According to transition-state theory on rev-vdW-DF2//r2SCAN+rVV10, the reaction Hf(NMe2)4 → C8H23HfN4* + H* (by C-H scission; Hf(NMe2)4 = tetrakis(dimethylamido)hafnium) at a full inhibitor layer of ethanol (bound by EtOH → C2H5O* + ½ H2; 5.7 per nm²) on bare Ru(0001) (1.57 nm² cell, gas at 10 Pa) (remark: not checked against measurements; the inhibitors move aside, over an unknown barrier; with estimated vibrations) has an Arrhenius activation energy Ea with the adsorbed state as initial state, T = 250 °C of 1.58 eV, a log10 of the surface reaction rate constant relative to the adsorbed state, k in s⁻¹, T = 250 °C of -6.6, a log10 of the back-reaction rate constant in s⁻¹ at 250 °C of 8.3 and a log10 of the probability of reaction per gas-surface collision at 250 °C of -21.6.
According to transition-state theory on ωB97M-V//r2SCAN+rVV10, the reaction [CHO2]* + HfCl4 → Cl* + [CHO2]HfCl3 at a full inhibitor layer of HCOOH (bound by HCOOH + NH2* → CHO2* + NH3; 4.3 per nm²), less one molecule per cell, on a-Si₃N₄ slab terminated by NH₂ (4.3 nm⁻²) and NH (4.3 nm⁻²) (1.16 nm² supercell, gas pressure 10 Pa) (remark: not checked against measurements; an unconfirmed saddle; its edge-sharing tetrahedra may be unusually reactive; one patch of a glass that a learned potential made; the slab has a lower form; with estimated vibrations) has an Arrhenius activation energy Ea with the adsorbed state as initial state, T = 250 °C of 1.29 eV, a log10 of the surface reaction rate constant relative to the adsorbed state, k in s⁻¹, T = 250 °C of 0.7, a log10 of the back-reaction rate constant in s⁻¹ at 250 °C of 7.2 and a log10 of the probability of reaction per gas-surface collision at 250 °C of -2.0.